DFT results

trigonal Zr$_{2}$HfSn$_{2}$Se$_{10}$ [P3m1, trigonal] | r2SCAN+rVV10 | conduction-band effective mass 0.46 mₑ
rhombohedral Ag$_{2}$SnCl$_{6}$ [R$\bar{3}$, rhombohedral], -3% (0001) biaxial strain | rev-vdW-DF2 | conduction-band effective mass 0.47 mₑ
trigonal Mg$_{3}$Cd$_{2}$ZnS$_{6}$ [P3m1, trigonal] | r²SCAN | conduction-band effective mass 0.25 mₑ
CaSnO3 [R-3], -4.5% biaxial strain in the (0001) plane | PBEsol | conduction-band effective mass 0.39 mₑ
RbLi2YCl6 [R-3] | PBEsol (remark: doubtful) | conduction-band effective mass 2.00 mₑ
C2H12N12O4 [C2/c] | r2SCAN+D3(BJ) | conduction-band effective mass 7.14 mₑ
LiGeN [Pnma] | r²SCAN (remark: doubtful) | conduction-band effective mass 1.48 mₑ
monoclinic C$_{24}$H$_{28}$N$_{2}$O$_{4}$ [C2/c, monoclinic], at p = 1 GPa | rVV10 | conduction-band effective mass 1.59 mₑ